[DFT (r2SCAN)] ScPt6In (P4/mmm), Ge substituting for In, 1 in 4: substitution energy = 0.86 eV
[hybrid DFT (HSE06)] stannite Cu2HgSnSe4 (I-42m), Ru substituting for Cu, 1 in 8 (remark: doubtful: it includes the strain energy of another functional's geometry): substitution energy = 2.75 eV
[WC] RhAl₃ (P6₃/mmc, #194), Ga-for-Al substitution (3-fold site), 1/24 substitution (remark: doubtful: it includes the strain energy of another functional's geometry): substitution energy = 0.32 eV
[PET-OMAD-S+D3(BJ) (machine-learned potential)] In₅Ga₂P₅As₂ (Imm2, #44), Te-for-As substitution (next to 4 In), 1/4 substitution: substitution energy = 0.22 eV
[DFT (r2SCAN)] V₁₂Al₃Ge (Pmmm, #47), Ga-for-Al substitution (site 2 of 2), 1/6 substitution: substitution energy = -0.22 eV
[OFR2] L12 TiPt₃ (Pm3̄m, #221), Mg-for-Ti substitution, 1/8 substitution (remark: doubtful: it includes the strain energy of another functional's geometry): substitution energy = 0.10 eV
[r2SCAN+D3(BJ)-ATM] SrBi₂O₄ (C2/m, #12), Y-for-Sr substitution, 1/4 substitution: substitution energy = -0.81 eV
[DFT-PBEsol] ferroelectric LiNbO₃, Ca-for-Li substitution, 1/8 substitution: substitution energy = -0.94 eV
[r2SCAN+D3(BJ)] NiAs-type BaO (P6₃/mmc, #194), Ca-for-Ba substitution, 1/18 substitution: substitution energy = -0.09 eV
[DFT (LDA)] Al₂Ti₂GeO₉ (C2/m, #12), N-for-O substitution (site 1 of 7), 1/18 substitution (remark: doubtful: it includes the strain energy of another functional's geometry): substitution energy = 4.56 eV
[MS-PBEl] Sc₂IrO₆ (P4₂/mnm, #136), Yb-for-Sc substitution, 1/8 substitution (remark: doubtful: it includes the strain energy of another functional's geometry): substitution energy = -0.23 eV
[hybrid DFT (HSE06)] MgIr₄Zn₂Ga (P4/mmm, #123), Si-for-Ga substitution, 1/4 substitution (remark: doubtful: it includes the strain energy of another functional's geometry): substitution energy = -1.17 eV
[SOGGA] double perovskite Sr₂InNbO₆ (P2₁/c, #14), Ge-for-Nb substitution, 1/4 substitution (remark: doubtful: it includes the strain energy of another functional's geometry): substitution energy = 5.88 eV
[r2SCAN+rVV10] Pb₂SnSe₂Te (P3m1, #156), Sb-for-Sn substitution, 1/4 substitution: substitution energy = 1.13 eV
[r2SCAN+rVV10] WMo₃S₃Se₅ (Pm, #6), Cl-for-S substitution (site 1 of 3), 1/6 substitution: substitution energy = 1.09 eV
[DFT (LDA)] In₅Al₃Sb₈ (Amm2, #38), Ge-for-Sb substitution (site 4 of 6), 1/16 substitution: substitution energy = 0.77 eV